1. Mo(110), with half a layer of O in threefold hollows (2×1), O atom (in C4H10O3P; bonded to H and P; donating an H bond to O) of reacted BuPO3H2 (split into C4H10O3P (on Mo) and H (on O)), coverage 0.55 per nm²: r²SCAN+rVV10 (remark: other products may be lower) r(O-H) 0.98 Å, r(O-P) 1.57 Å, donated H-bond length (H···O) 1.90 Å, height z (z = 0 at the top heavy atom of the adsorbate-free surface) 2.5 Å